Simulation summary

hybrid DFT (HSE06) gives MnMoP2 [P6_3/mmc, hexagonal] (remark: doubtful: it includes the strain energy of another functional's geometry) a ΔE_f of -0.44 eV per atom. DFT (r2SCAN) gives Mg5MnS6 [C2/m, monoclinic] a ΔE_f of -1.59 eV per atom. r²SCAN+D3(BJ)-ATM predicts that IrBiSb [P2_1/c, monoclinic] has a ΔE_f of -0.28 eV per atom. OFR2 predicts that AgSi2Bi2As [Cc, monoclinic] (remark: doubtful: it includes the strain energy of another functional's geometry) has a ΔE_f of 0.27 eV per atom. DFT (PBEsol) predicts that ZrV3Mo2N6 [P3m1, trigonal] has a ΔE_f of -1.02 eV per atom. PET-OMat-S (machine-learned potential) gives Y2MnSe2S2 [Imma, orthorhombic] a ΔE_f of -1.57 eV per atom. r²SCAN+rVV10 gives V5Cr4 [I4/mmm, tetragonal] a ΔE_f of 0.03 eV per atom. DFT (r2SCAN) gives Ag2InSe2S [Cc, monoclinic] a ΔE_f of -0.34 eV per atom.